{"formula": "orthorhombic SrNi2ZnF8", "sg": "Cmmm", "xc": "PBEsol", "max. atomic spin moment m_s [μB]": 1.676}
{"formula": "orthorhombic BaPb3V2O8", "sg": "Amm2", "xc": "HSE06", "max. atomic spin moment m_s [μB]": 0.861}
{"formula": "hexagonal americium(III) chloride", "sg": "P63/m", "xc": "HSE12s", "max. atomic spin moment m_s [μB]": 5.982}
{"formula": "orthorhombic K2TiF5", "sg": "Immm", "case": "(100) facet, 9.9 Å thin film", "xc": "HSE06", "max. atomic spin moment m_s [μB]": 0.782}
{"formula": "monoclinic sodium ferrite", "sg": "Pc", "lab value": "NaFeO2 (β, Pna21): ordered moment = 4.2 μB (for Fe, 290 K)", "xc": "r2SCAN", "max. atomic spin moment m_s [μB]": 3.672}
{"formula": "SrCoGe2", "sg": "R-3m", "case": "(11-20) surface, 4.0 Å film", "xc": "vdW-DF-cx", "max. atomic spin moment m_s [μB]": 0.001}
{"formula": "tetragonal SrCrF4", "sg": "I4/mcm", "case": "Sr_i^0 defect, calculated in a cell of 24 atoms", "xc": "HSE06", "remark": "doubtful: two programs disagree under PBEsol", "max. atomic spin moment m_s [μB]": 4.313}
{"formula": "monoclinic copper sulfate", "sg": "P21/m", "case": "atomically thin sheet, number of layers: 3", "xc": "rVV10", "remark": "not the ground state", "max. atomic spin moment m_s [μB]": 0.600}
{"formula": "trigonal RbGeSbBr6", "sg": "P312", "case": "Li_i^0 defect, calculated in a cell of 27 atoms", "xc": "r²SCAN+D3(BJ)-ATM", "remark": "doubtful: the cell's symmetry or starting geometry may have kept it from a lower structure", "max. atomic spin moment m_s [μB]": 0.459}
{"formula": "LiNiSO4F", "sg": "P-1", "xc": "r²SCAN-L", "max. atomic spin moment m_s [μB]": 1.690}
{"formula": "okayamalite (Ca2B2SiO7)", "case": "Bi_Ca defect, 1/8 substitution", "xc": "HSE06", "remark": "doubtful", "max. atomic spin moment m_s [μB]": 0.218}
{"formula": "tetragonal Rb5RhSeO2", "sg": "P4/mmm", "xc": "TASK", "max. atomic spin moment m_s [μB]": 1.425}
{"formula": "tetragonal Al5P2Sb3", "sg": "I-4m2", "case": "O_P defect, 1/10 substitution", "xc": "r2SCAN", "remark": "doubtful: the result may have an error that comes from the set-up or the analysis", "max. atomic spin moment m_s [μB]": 0.154}
{"formula": "rhombohedral MgLa2VO6", "sg": "R-3", "case": "(11-20) facet, 11.1 Å thin film", "xc": "PBEsol", "remark": "doubtful: the result may have an error that comes from the set-up or the analysis", "max. atomic spin moment m_s [μB]": 0.947}
{"formula": "orthorhombic chromium disilicide", "sg": "Fddd", "case": "(010) facet, 9.5 Å thin film", "xc": "LAK", "remark": "doubtful", "max. atomic spin moment m_s [μB]": 2.105}
{"formula": "VPtS4", "sg": "C2/m", "xc": "HSE06+D3(BJ)", "max. atomic spin moment m_s [μB]": 1.251}